Simulation summary

Formula & Symmetry & System & Method & Result \\
\hline
AsCs$_{2}$Te$_{3}$ & P2$_{1}$/c & - & r²SCAN+rVV10 with the gap of HSE06, with independent particles & film k at 193 nm 1.68; thin-film refractive index (n) at λ = 193 nm 1.95 \\
N$_{4}$TiZr$_{3}$ & Cmmm & spin-orbit: if heavy & r2SCAN & line resistivity at 8 nm linewidth and 300 K (square cross-section, r2SCAN with any spin-orbit coupling correction) 25.3 μΩ-cm \\
Zn5SeS4 & I-4m2 & (101) surface & r²SCAN+rVV10 & surface energy σ 0.8 J m⁻² \\
BaSb$_{3}$ & C2/m & - & optB86b-vdW & volume per atom 34 A^3/atom \\
AgInSe$_{3}$Zn & Cm & - & Boltzmann equation in r²SCAN & wave-like tunneling fraction of the lattice thermal conductivity at room temperature from the Boltzmann transport equation with r2SCAN 5.00 %; ratio of largest to smallest principal lattice thermal conductivity at room temperature from the phonon Boltzmann equation at the r²SCAN level 1.30; minimum over directions of the lattice thermal conductivity κ$_{l}$ at room temperature from r2SCAN Boltzmann transport 1.59 W m⁻¹ K⁻¹; r2SCAN BTE mode-averaged phonon linewidth normalized by frequency at room temperature 4.20 %; average lattice thermal conductivity at room temperature (r2SCAN) 1.79 W m⁻¹ K⁻¹ \\
La$_{2}$SrTe$_{4}$ & I$\bar{4}$2d & - & perturbation theory (r²SCAN) & electronic contribution to the dielectric constant as entered in AMSET 9.3 \\
Ag$_{2}$HgS$_{3}$SeSn & Cm & - & r2SCAN & calculated E$_{g}$ 0.2 eV \\
CdNSm$_{3}$ & Pm$\bar{3}$m & - & r²SCAN, harmonic & lowest Γ-point optical phonon frequency (r2SCAN, negative if imaginary) 72 cm⁻¹; highest q = 0 phonon frequency from the analytic part of the r2SCAN dynamical matrix 339 cm⁻¹; minimum r2SCAN phonon frequency at cell-doubling zone-boundary points (negative if imaginary) -42 cm⁻¹; r2SCAN imaginary soft-mode frequency (most negative value, 0 if none) -42 cm⁻¹; maximum phonon frequency (r2SCAN) 429 cm⁻¹; r2SCAN octahedral tilt mode frequency (negative if imaginary) -42 cm⁻¹ \\